Calculated properties

According to r2SCANh, orthorhombic Ga2Se3 has a net spin moment of 0.0 μB per atom.
According to DFT-r2SCAN, Sc3AlN4 (Pmn21) has a density ρ of 3.94 g/cm3, an energy above the convex hull of competing phases of 147 meV per atom and a cohesive energy of 6.25 eV atom⁻¹.
At the r2SCAN+U level, CoPdZrO6 (Pca21, #29) (remark: the magnetic order is undecided) shows a maximum local magnetic moment of 0.41 μ_B.
At the DFT-r2SCAN level, SrScO2 (C2/c, #15) (remark: the magnetic order is undecided) shows a maximum local magnetic moment of 0.10 μ_B, a Js of 0.00 T and a magnitude of the spin polarisation of the Fermi-level density of states of 16 %.